DFT results

## Cu₂MgGeSe₃Te (No. 8)
HSEsol+SOC results
theoretical E_g^dir: 1.063 eV
directional harmonic mean hole mass ⟨1/m_h*⟩⁻¹: 0.254 m_0